First-principles data

Calculations on trigonal calcium zinc arsenide (CaZn2As2) [P-3m1] (ε_biax = -1% in the (0001) plane) with PBE0 yield a calculated band gap of 1.99 eV. With r2SCAN meta-GGA, we obtain for orthorhombic ReRh2 intermetallic [Cmcm] (ε_biax = +1% in the (010) plane) a lowest optical phonon at the zone centre (negative if imaginary) of 101.1 cm⁻¹.